1. Cr3Si-type HgZr$_{3}$: SCAN density of states within about 0.2 eV of the Fermi level 0.719 states/eV per atom
2. D019 Co$_{3}$W, -2% biaxial strain in the (0001) plane: DFT-r2SCAN lattice constant a 4.952 Å, lattice constant c 4.158 Å, density 13.57 g/cm³, mean distance to the nearest neighbour 2.432 Å, shortest distance from W to its first shell of neighbours 2.476 Å, longest distance from W to its first shell of neighbours 2.542 Å; vs lab value: unstrained Co3W (Ni3Sn type (D0_19), P63/mmc): a = 5.13, c = 4.13 Å (X-ray diffraction)
3. B$_{4}$NbTa (Pmmm, no. 47), 1 + 1 superlattice: r2SCAN+rVV10 energy of formation -0.73 eV/atom
4. Br$_{6}$Pb$_{2}$Sn (R$\bar{3}$m, no. 166): rev-vdW-DF2 energy of formation -1.10 eV/atom
5. N$_{3}$Ti$_{5}$W (P3m1, no. 156): DFT-PBEsol energy of formation -1.20 eV/atom
6. AsIn$_{3}$NP (Cm, no. 8): DFT-HSE06 theoretical band gap 0.00 eV
7. Mn4Co4BiSb3 (P-43m), on the lattice of Mn4Rh4BiSb3: DFT-r2SCAN density of states within about 0.4 eV of the Fermi level 0.984 states/eV per atom, spin polarisation near the Fermi level -51.67 %
8. AlO$_{8}$ScTa$_{2}$ (Cmmm, no. 65): PBEsol0 theoretical smallest direct gap 4.696 eV
9. CaGa$_{2}$N$_{4}$Si (I$\bar{4}$2m, no. 121): DFT-PBEsol elastic Debye temperature 564.2 K
10. LN-type O$_{3}$SnZn: DFT-HSE06 theoretical band gap 3.15 eV; vs lab value: band gap 3.4 eV
11. Mg3CdTeS3 (R3m), +0.5% uniaxial strain along [11-20]: DFT-r2SCAN volume 25.8 Å³/atom
12. KPS3 (Immm): DFT-r2SCAN density 2.081 g/cm³, mean distance to the nearest neighbour 2.300 Å, lattice constant a 6.912 Å, lattice constant b 8.365 Å, lattice constant c 9.177 Å, mean distance from K to its 13 nearest neighbours 3.622 Å
13. Ti3Mn2Fe (P4/mmm), +1.5% biaxial strain in the (001) plane: PBEsol+DMFT largest lasting moment of a d shell in the paramagnet 0.456 μB, largest instantaneous moment of a d shell 1.962 μB, mass enhancement of the quasiparticles 1.412
14. Al$_{5}$AsBi$_{2}$P$_{2}$ (I$\bar{4}$m2, no. 119): HISS mean electron mass 0.31 m_e
15. Ba$_{2}$OSb$_{2}$Zn$_{2}$ (P6$_{3}$/mmc, no. 194): PET-OMAD-S (machine-learned potential) elastic constant C44 35.05 GPa, Poisson's ratio (Hill average) 0.261, longitudinal speed of sound in a polycrystal 3.668 km/s, transverse speed of sound in a polycrystal 2.085 km/s, elastic Debye temperature 234.0 K
16. PdAuIn2 (P4/mmm), at 5 GPa: DFT-PBEsol (remark: without LO-TO splitting) top optical phonon 165 cm-1
17. K2AgSbO4 (I-4), -2% biaxial strain in the (001) plane: DFT-r2SCAN lattice constant a 6.216 Å, lattice constant c 7.509 Å, density 4.256 g/cm³, mean distance to the nearest neighbour 2.166 Å, shortest distance from Sb to its first shell of neighbours 1.888 Å, longest distance from Sb to its first shell of neighbours 1.888 Å
18. MoNbW$_{10}$ (P$\bar{1}$, no. 2): DFT (LDA) (remark: doubtful: it includes the strain energy of another functional's geometry) energy of formation -0.01 eV/atom
19. beta-F$_{2}$Kr: BEEF-vdW lowest optical phonon at the zone centre (negative if imaginary) 36.32 cm⁻¹
20. Cs2TeO4 (I4/mmm): DFT-HSE06 theoretical smallest direct gap 3.668 eV, hole mass (harmonic mean over directions) 1.627 m_e, shear modulus (Hill average) 22.88 GPa, Young's modulus (Hill average) 53.11 GPa, elastic constant C11 148.8 GPa, elastic constant C12 16.74 GPa
21. C$_{2}$GeSi (P$\bar{6}$m2, no. 187), at 6 GPa: rev-vdW-DF2 theoretical band gap 0.96 eV
22. RhV$_{8}$ (I4/mmm, no. 139), +1.2% uniaxial strain along [001]: r2SCAN+SOC density of states within about 0.2 eV of the Fermi level 1.097 states/eV per atom
23. NaCa2SbO (P4/mmm): MACE-MPA-0+D3(BJ) (machine-learned potential) energy of formation -1.80 eV/atom
24. TePI (P3m1): r2SCAN+rVV10 hole mass (harmonic mean over directions) 0.424 m_e
25. Ge$_{3}$P$_{4}$ (Fd$\bar{3}$m, no. 227): DFT-HSE06 volume 19.1 Å³/atom
26. Ge$_{2}$HfNb$_{2}$Ta (I4mm, no. 107): DFT-PBEsol elastic constant C33 347.8 GPa, elastic constant C44 53.32 GPa, Poisson's ratio (Hill average) 0.344
27. Br$_{6}$MgTh (C2/m, no. 12): rVV10 bulk modulus 21 GPa
28. O$_{2}$Pt (P$\bar{3}$m1, no. 164), on the lattice of NiO2: HSE06+D3 mean distance to the nearest neighbour 1.969 Å, mean distance from the Pt site to its 6 nearest neighbours 1.969 Å
29. Cd$_{2}$MgS$_{3}$ (P3m1, no. 156), -3% biaxial strain in the (0001) plane: DFT-r2SCAN volume 23.7 Å³/atom
30. O$_{2}$Sr (Immm, no. 71), +1% uniaxial strain along [100]: DFT-PBEsol energy relative to the unstrained cell 0.354 meV/atom, uniaxial stress, positive in tension 0.829 GPa
31. MgRuSc$_{2}$ (P4/mmm, no. 123), at 1.5 GPa: DFT-PBEsol lowest optical phonon at the zone centre (negative if imaginary) 138.5 cm⁻¹
32. N$_{4}$RuW$_{3}$ (P$\bar{3}$m1, no. 164): DFT-HSE06 volume 9.9 Å³/atom